## intermetallic Nb2V3Fe (R-3m), point defect Mn_Fe, site fraction 1/4
r²SCAN results
substitutional energy: -0.30 eV

## NiAs-type CoS (P63/mmc), (10-10) surface, 11.4 Å film
r²SCAN results
computed band gap: 0.00 eV

## HfS3Se3Sn2, two-dimensional crystal
GGA-PBEsol results
computed widest gap in the density of states around E_F: 0.399 eV
computed highest occupied to lowest unoccupied eigenvalue gap: 0.399 eV

## CsCuS4 (cesium copper sulfide) (P212121)
DD-r2SCANH results
computed widest gap in the density of states around E_F: 3.343 eV
computed highest occupied to lowest unoccupied eigenvalue gap: 3.343 eV

## InGa3B4As6Sb2 (P1)
GGA-PBEsol results
volume: 19.5 Å3/atom

## trigonal H6K2Si
HISS results
computed band gap: 3.23 eV

## intermetallic Mn3Zn2Ga2 (C2/m), (100) facet, d_slab = 13.4 Å
HSE results
computed band gap: 0.00 eV

## Sr2GeN2 (Cmce), (110) surface, 7.3 Å film
GGA-PBEsol results
electron affinity: 2.07 eV

## RuCo2Ni2Al5 (P4mm), (110) surface, 6.2 Å film
HSE results
computed band gap: 0.00 eV

## LiCa5Zn5Sn (Imm2)
rVV10 results
computed band gap: 0.00 eV

## intermetallic RhAl3 (P63/mmc), (0001) facet, d_slab = 7.7 Å
r²SCAN results
avg. NN distance r_NN: 2.499 Å
separation of the film's two opposite outermost atomic planes: 6.310 Å
minimum nearest-neighbour distance: 2.465 Å

## intermetallic TiNb (Pm-3m), (110) facet, d_slab = 18.2 Å
MACE-MPA-0 (machine-learned potential) results
surface energy: 1.63 J m-2

## intermetallic SrMgPd2Hg (F222)
HSE results
computed band gap: 0.00 eV

## Au5Ag6Sn (Immm), (001) surface, 18.4 Å film
HSE results
work function φ: 4.44 eV

## intermetallic VNi6In (P4/mmm)
WC results
DOS within ~0.4 eV of E_F: 0.676 states/eV per atom

## AsNb4P7Ta4 (Cm), point defect Vac_Nb⁰ (site 4 of 4), cell size N_atoms = 32
LDA results
DOS within ~0.4 eV of E_F: 0.395 states/eV per atom